DFT results

| Crystal | Case | Theory | Remark | EF − EV at p = 3×10¹³ cm⁻² [meV] | EF − EV at p = 1×10¹³ cm⁻² [meV] | EF − EV at p = 0.3×10¹³ cm⁻² [meV] | Fermi level (CBM set to zero) when doped with 0.3×10¹³ electrons per square centimetre [meV] | Fermi level (CBM set to zero) when doped with 1×10¹³ electrons per square centimetre [meV] | Fermi level (CBM set to zero) when doped with 3×10¹³ electrons per square centimetre [meV] |
|---|---|---|---|---|---|---|---|---|---|
| 4 ML MoS2 with layer sequence (AbA)(BcB)(CaC)(AbA) | stacking listed bottom to top, anions in uppercase, symmetric dual-gate doping, electronic temperature 300 K, fixed atomic positions | rev-vdW-DF2 | not checked against measurements; rough if the carriers fill a light pocket | -84 | -19 | 23 | -75 | -42 | -11 |
| monolayer MoSe2 on monolayer WSe2 at 0° twist with AbA BcB stacking | site letters run upward, anions uppercase, layers constrained to equal in-plane lattice constants, doped between two symmetric gate electrodes, Fermi statistics at 300 K, nuclei fixed | r2SCAN+rVV10 | not checked against measurements; rough if the carriers fill a light pocket | -53 | -1 | 37 | -35 | -2 | 19 |